DFT results

At the DFT-r2SCAN level, monoclinic Y4C7 in #14 shows a vibrational free energy (50 K) of 84 meV/atom, a vibrational free energy (100 K) of 82 meV/atom, a vibrational free energy (200 K) of 73 meV/atom, a vibrational free energy (298 K) of 57 meV/atom, a vibrational free energy (600 K) of -27 meV/atom and a vibrational free energy (1000 K) of -190 meV/atom.

According to HSE06+SOC, electrons in the conduction band of monoclinic AgGeF5 in #15 has a Seebeck coefficient at 900 K (doping 1e+18 per cm³) of -559 μV/K, a Seebeck coefficient at 900 K (doping 1e+19 per cm³) of -362 μV/K and a Seebeck coefficient at 900 K (doping 1e+20 per cm³) of -176 μV/K.